Simulation summary

[LC-ωPBE-D3(BJ)/SMD//B3LYP-D4] reaction Ge(OH)3-OH + F⁻ (Ge–O cleavage, aq), microsolvated by 3 extra waters, 1 mol/L etchant, associative route (remark: this method missed its lab check): ΔG(separated reactants → intermediate adduct) at 25 °C = 19.9 kJ/mol, Gibbs free energy of TS2 (Ge–O bond cleavage with 2 H transfers) relative to the separated reactants at 25 °C = 78.4 kJ/mol, G(product complex) − G(separated reactants) at 25 °C = 51.7 kJ/mol